| Formula | Space group | Method | Remark | Magnetic moment per atom [μ_B/atom] |
|---|---|---|---|---|
| Mg4RhAu6Ga6 | Im-3m, cubic | r²SCAN | - | 0.0 |
| K2NiH4 | I4/mmm, tetragonal | r²SCAN | - | 0.0 |
| NdBN2 | P21, monoclinic | r²SCAN+rVV10 | 4f moments left out | 0.0 |
| Sr8Zr2Ta19Fe19Co2Sb21S8 | P3m1, trigonal | r²SCAN | - | 0.0 |
| Pb3SbTe2 | P-3m1 | r²SCAN+rVV10 | - | 0.0 |
| Mn6Al6Si5 | I4/mmm, tetragonal | r²SCAN+rVV10 | - | 0.0 |
| Pa3C | Immm | rev-vdW-DF2 | - | 0.0 |
| NiCu3Ga4Al4 | P-43m, cubic | r²SCAN | - | 0.0 |
| Sc2MgZrB4N2 | R-3m, rhombohedral | r²SCAN | - | 0.0 |
| Ba3Al4O9 | P-1, triclinic | r²SCAN | - | 0.0 |
| MgIr2O6 | P321, trigonal | r²SCAN | - | 0.0 |
| ErLuO2(O2) | Cm | r²SCAN | 4f moments left out | 0.0 |
| Pr3YN4 | I-43m, cubic | r²SCAN | 4f moments left out | 0.0 |
| Ca4TlPb3 | Cmmm | r²SCAN | - | 0.0 |
| Zn4NiO5 | P1, triclinic | r²SCAN+U | the magnetic order is undecided | 0.2 |
| Li4MgZn12Al12 | I-43m | r²SCAN | - | 0.0 |
| PtC2O2Cl2 | Pma2, orthorhombic | rev-vdW-DF2 | - | 0.0 |
| (NO)(PF6) | I213 | r²SCAN+rVV10 | - | 0.0 |
| La2O2Te5 | Cmcm, orthorhombic | rev-vdW-DF2 | - | 0.0 |
| ScHf3N4 | R-3m, rhombohedral | LDA | - | 0.0 |
| HfTi3N5 | Cmcm, orthorhombic | GGA-PBEsol | - | 0.0 |
| KGeO(PO4) (potassium germanyl phosphate) | Pna21, orthorhombic | r²SCAN | - | 0.0 |
| LaMgMnH6 | F-43m, cubic | HSE | - | 0.0 |
| Ge2Te | Cmcm | r²SCAN+rVV10 | - | 0.0 |